Calculated properties

B2Mo2V in #127, (101) surface, 9.6 Å thick layer
functional: DFT-PBEsol
density of states within about 0.2 eV of the Fermi level: 0.560 states/eV per atom

AgF4La in #123, (101) surface, 13.2 Å thick layer
functional: SG4
calculated band gap: 2.85 eV

Ge-III, Pb at a substitutional site (site 1 of 2), 1-in-48 replacement
functional: GFN1-xTB (tight binding)
calculated widest gap near the Fermi level: 0.462 eV
calculated gap between filled and empty levels: 0.462 eV

Hf2Ta3 in C2/m, (001) surface, 11.6 Å film
functional: DFT-HSE06
calculated band gap: 0.00 eV

Pb3SSe2 in #11, (100) surface, 14.8 Å thick layer
functional: DFT-r2SCAN
surface energy: 0.39 J/m²

Ba6BiK3O3Sb2 in #12
functional: SevenNet-l3i5 (machine-learned potential)
shear modulus (Hill average): 16.26 GPa
Young's modulus (Hill average): 42.45 GPa
highest zone-centre vibration of the computed cell: 248.2 cm⁻¹
energy of mixing from KBa2BiO and KBa2SbO in the P4/mmm structure: 0.197 meV/atom
Poisson's ratio (Hill average): 0.305
longitudinal speed of sound in a polycrystal: 3.401 km/s

TaN in P-62m, Ce substituting for Ta (3-fold site), 1 in 18
functional: DFT-PBEsol
substitution energy: 1.20 eV

BaF6Os in #166, (11-20) surface, 11.3 Å thick layer
functional: DFT-PBEsol
largest spin moment on one atom: 1.176 μB